First-principles data

| formula | symmetry | functional | result |
|---|---|---|---|
| Pa(SO4)2Br | P-3m1 | r2SCAN shifted to the HSE06 gap | refractive index in the long-wavelength limit 1.99; ε_inf 3.97; 589 nm refractive index 2.16; zero-frequency electronic birefringence Δn(0) 0.257; double refraction for 589 nm light 0.431; direct absorption edge (α = 1 μm⁻¹) 2.65 eV |
| MgAs2O4 | P42/mbc | r2SCAN shifted to the HSE06 gap | refractive index in the long-wavelength limit 1.90; ε_inf 3.62; 589 nm refractive index 1.95; zero-frequency electronic birefringence Δn(0) 0.110; double refraction for 589 nm light 0.122; Abbe value 27 |